Calculated properties

| compound | system | theory | remark | result |
|---|---|---|---|---|
| aminated monoclinic HfO2(001), with 3.8 bridging NH2 and 3.8 bridging OH per nm², then modified (NH2 replaced by Cl: 3.8 per nm²) | recoil ejection of HfCl from the surface, collective kick of the HfCl unit (shared ligands in) along the surface normal, outward, 5 Hf–O and 1 Cl–Hf bonds to the surface, Hf at −2.26 Å relative to the highest atom, 1.06 nm² cell, 0 K | r²SCAN | not checked against measurements | unrelaxed removal energy of neutral HfCl (all atoms fixed) 19.98 eV |
| bare buckled-dimer Si(100)-p(2×2) + Br (10.2 nm⁻²) | recoil ejection of SiBr3 from the surface, center-of-mass impulse on SiBr$_3$ along the outward normal, with its Si atom 1.15 Å below the highest atom and 1 Si-Si bond to the substrate, cell area 1.18 nm², T = 0 K | HSE06 on r2SCAN geometries | the same calculation in r2SCAN missed its lab check on differences between elements' cohesive energies | unrelaxed removal energy of neutral SiBr$_3$ (all atoms fixed) 2.17 eV |